First-principles data

| Formula | Space group | System | Method | Remark | Result |
|---|---|---|---|---|---|
| HfO₂ | P4₂/nmc, no. 137 | vanadium-for-Hf substitution, 1 out of 16 | AK13 | - | total spin magnetic moment of the cell 1 μ_B; maximum site-projected spin moment 1.011 μ_B |
| RuAl₂ | I4/mmm, no. 139 | Pb-for-Ru substitution (PbRu), doped with 11.1% lead | DFT-PBEsol | doubtful | total spin magnetic moment of the cell 0.462 μ_B; maximum site-projected spin moment 0.090 μ_B |
| Ba₃SiO₅ | I4/mcm, no. 140 | Na-for-Si substitution (NaSi), 1 out of 4 | DFT-r2SCAN | - | total spin magnetic moment of the cell 3 μ_B; maximum site-projected spin moment 0.518 μ_B |
| defect chalcopyrite CdAl₂S₄ | I4̄, no. 82 | neutral Al vacancy (VAl) (site 1 of 2), calculated in a cell of 35 atoms | DFT (LDA) | - | total spin magnetic moment of the cell 1 μ_B; maximum site-projected spin moment 0.206 μ_B |
| Lu₂Si₂O₇ | P2₁/c, no. 14 | neutral Si vacancy (VSi), calculated in a cell of 44 atoms | DFT-PBEsol | - | total spin magnetic moment of the cell 4 μ_B; maximum site-projected spin moment 0.931 μ_B |
| ordered KTe₀.₅S₁.₅ | P2₁/c, no. 14 | Sb-for-Te substitution (SbTe), 1 out of 4 | LAK | - | total spin magnetic moment of the cell 1 μ_B; maximum site-projected spin moment 0.168 μ_B |
| AgNCO | P2₁/m, no. 11 | As-for-O substitution (AsO), 1 out of 8 | rVV10 | - | total spin magnetic moment of the cell 1 μ_B; maximum site-projected spin moment 0.129 μ_B |
| kagome-staircase Ni₃V₂O₈ | - | Cu-for-Ni substitution (Cu_Ni) (site 2 of 2), 1 out of 6 | SOGGA11 | doubtful: the moment doesn't fit the electron count, so bands are partly filled on this k-mesh | total spin magnetic moment of the cell 9.755 μ_B; maximum site-projected spin moment 1.511 μ_B |
| CaRuO₄ | I4₁/amd, no. 141 | neutral H interstitial (Hᵢ), calculated in a cell of 48 atoms | r2SCAN+rVV10 | - | total spin magnetic moment of the cell 1 μ_B; maximum site-projected spin moment 0.891 μ_B |
| hexagonal Ni₃In | - | As-for-In substitution (AsIn), 1 out of 6 | DFT-r2SCAN | doubtful | total spin magnetic moment of the cell 4.559 μ_B |
| Fe₃Ge | Pm3̄m, no. 221 | Pd-for-Ge substitution (PdGe), 1 out of 8 | BLYP | doubtful | total spin magnetic moment of the cell 53.41 μ_B |
| 6H-ZnS | P6₃mc, no. 186 | As-for-Zn substitution (AsZn) (site 2 of 3), 1 out of 24 | DFT-PBEsol | doubtful: the cell isn't fully relaxed | total spin magnetic moment of the cell 0.778 μ_B; maximum site-projected spin moment 0.282 μ_B |